r2SCAN predicts that the 119Sn Mössbauer spectrum of ZnSn(BO3)2 [R-3] has a Sn isomer shift relative to CaSnO3 or SnO2 of 0.03 mm/s, a Sn quadrupole splitting of 0.21 mm/s, a V_zz at the Sn nucleus of -2.54 ×10²¹ V/m² and a η of the EFG at Sn of 0.00.
r²SCAN+U predicts that CeNiP2O8 [P-3m1] has a computed VBM–CBM gap of 1.12 eV.
r2SCAN predicts that In3CoHo8 [P6_3mc] has a shear elastic modulus of 34.1 GPa, an elastic modulus of 85.3 GPa, a Poisson's ratio of 0.25, a density of 9.02 g/cm3, an incompressibility K of 56.6 GPa and a universal anisotropy factor A_U of 0.27.
r2SCAN predicts that HgGaAlS4 [I-4] has a ΔE(VB1–VB2) of 0.00 eV.
r²SCAN shifted to the HSE06 gap predicts that NpTh3Sr3N8 [R-3m] has a refractive index perpendicular to the c axis at 589 nm of 2.76 and an index of refraction along c at a wavelength of 589 nm of 2.44.
r2SCAN predicts that CoLa3Si2 [Pnma] has a La-5d N(E_F) per eV per La atom of 0.36, a La-4f N(E_F) per eV per La atom of 0.041, a Co-3d N(E_F) per eV per Co atom of 0.47 and a Si-3p N(E_F) per eV per Si atom of 0.16.
r2SCAN predicts that Ti2RhPt [P4/mmm] has a mean Bader atomic volume of titanium of 9.7 Å3, a mean Bader atomic volume of rhodium of 19.0 Å3 and a mean Bader atomic volume of platinum of 21.8 Å3.
r2SCAN predicts that GaCuRhMn [F-43m] has a plasma energy ħω_p of 4.43 eV, a v_F,rms of 5.12 ×10⁵ m/s and a ρ_0 × λ of 13.4 ×10⁻¹⁶ Ω m².
r2SCAN predicts that OsInO4 [P2_1/c] has a heat of formation of -1.41 eV atom⁻¹.
r2SCAN gives Rh6MgSiAs3 [P-6m2] a C11 of 310 GPa, a C12 of 146 GPa, a C13 of 156 GPa, a C33 of 257 GPa and a C44 of 58.0 GPa.
r2SCAN gives AuPd5Se8 [F-43m] a Fermi-level density of states of 0.50 per eV per atom.
HSE06 gives HgCu2GeTe2S2 [Fmm2] a computed minimum vertical gap between the valence and conduction bands of 0.56 eV, a computed E_g (with SOC) of 0.38 eV and a computed direct band gap with SOC of 0.50 eV.